Simulation summary

FeCu2Zn in P4mm
functional: r2SCAN
optical dielectric constant (real part, 633 nm): -7.5
ε2 at 633 nm: 11

CoInAs in Pmn21, No. 31
functional: r2SCAN
optical dielectric constant (real part, 633 nm): 11
ε2 at 633 nm: 26

ScPtCu4 in F-43m
functional: r2SCAN
optical dielectric constant (real part, 633 nm): 3.0
ε2 at 633 nm: 15

CrZnAl2 in P4/mmm, No. 123
functional: r2SCAN
optical dielectric constant (real part, 633 nm): 0.79
ε2 at 633 nm: 19

Sc4Co3Ni in P4/mmm
functional: r2SCAN
optical dielectric constant (real part, 633 nm): 4.6
ε2 at 633 nm: 14

CdSnSbAs in R3m, No. 160
functional: r2SCAN+rVV10
optical dielectric constant (real part, 633 nm): 11
ε2 at 633 nm: 9.7

La3Rh4Sn4 in I-43m, No. 217
functional: r2SCAN
optical dielectric constant (real part, 633 nm): 5.1
ε2 at 633 nm: 21

BaPtAs in I41md, No. 109
functional: r2SCAN+rVV10
optical dielectric constant (real part, 633 nm): -2.1
ε2 at 633 nm: 14